DFT results

Compound, Space group, System, Theory, Remark, Result, experiment
B31 nickel monosilicide (001) surface, -, 5.5 Å film, PBE, doubtful: it includes the strain energy of another functional's geometry, surface energy 1.9 J/m², -
ScGaO3, Cm, -, MACE-MPA-0+D3(BJ) (machine-learned potential), -, energy of formation -2.8 eV per atom, -
GeSi2, P3m1, "point defect Ga(Ge) (next to 3 Ge and 1 Si), 1 in 12", LDA, -, lattice constant a 3.846 Å; lattice constant c 19.21 Å; mean distance from the doped site to its 4 nearest neighbours 2.389 Å; change in volume per atom -0.011 %, -
AgAl4 (100) surface, C2/m, 4.1 Å film, PBEsol, -, work function 4.1 eV, -
Ti4TaNbRu6, I4mm, -, PBE, -, lattice constant a 4.400 Å; lattice constant c 18.68 Å, -
TlBS3, P21/c, "(010) surface, 5.9 Å film", r²SCAN, -, electron affinity 2.4 eV, -
SnGeSi4 (11-20) surface, P3m1, "6.1 Å film, hydrogen-capped", HSE06@PBE, -, calculated smallest direct gap 2.081 eV, -
BaCr2As2, I4/mmm, "(101) surface, 3.8 Å film", r²SCAN, not the ground state; doubtful: it includes the strain energy of another functional's geometry, surface energy 0.7 J/m², -
beta-LiPb, Pm-3m, "neutral Li vacancy, 32-atom cell, Pb-rich", PBE, doubtful, defect formation energy 0.3 eV, -
SrBiS2F, P4/nmm, "sheet, 1 layer", r2SCAN+D3(BJ), -, electron affinity 4.1 eV, -
WMo, -, "film with its surfaces parallel to the (001) planes, about 10 Å thick ({211} on the underlying cubic axes), with Ge for the outermost W", r²SCAN, -, calculated band gap 0.0 eV, -
ScAlN2, Pmmn, "(010) surface, 4.4 Å film", PBEsol, -, ionization potential 3.9 eV, -
strontium metasilicate, Pm-3m, "point defect V(Si)×, 40-atom cell, from the pure elements", MACE-MPA-0 (machine-learned potential), -, defect formation energy 10.4 eV, -
TaWMo, Fmm2, -, PET-OMAD-S (machine-learned potential), -, volume 16 Å³ per atom, -
rock-salt zirconium nitride, Fm-3m, -, PBEsol, -, Poisson's ratio (Hill average) 0.250; longitudinal speed of sound in a polycrystal 8.107 km/s; transverse speed of sound in a polycrystal 4.680 km/s; elastic Debye temperature 679.6 K, "Poisson's ratio 0.25, Debye temperature 515 K (calorimetric)"
In2AlGaO6, R3, -, MACE-MPA-0 (machine-learned potential), -, volume 11 Å³ per atom, -
TiCuAl4 (100) surface, P4/nmm, 8.1 Å film, PBE, -, work function 3.7 eV, -
Mg3La3TlGa2, P-6, -, PBE, -, density 5.719 g/cm³; mean distance to the nearest neighbour 3.065 Å; lattice constant a 7.713 Å; lattice constant c 4.697 Å; mean distance from Tl to its 9 nearest neighbours 3.240 Å; mean distance from Ga to its 9 nearest neighbours 3.112 Å, -
MgCdZn3Se5 (100) surface, Imm2, 8.2 Å film, HSEsol, -, electron affinity 3.7 eV, -
CoPt2Ni (110) surface, Pmmm, 6.5 Å film, PBE, -, work function 5.2 eV, -
Zn3InAl6, P1, -, PBEsol, -, volume 17 Å³ per atom, -
Zr3WRu2Si3, Amm2, "(010) surface, 11.9 Å film", PET-OMAD-S (machine-learned potential), -, surface energy 2.5 J/m², -
Li2Ga2Te3Se, Fmm2, -, PBEsol, -, bulk modulus 34 GPa, -
HfZrNi2Sn2, R3m, -, PET-OMat-S+D3(BJ) (machine-learned potential), -, elastic constant C44 87.46 GPa, -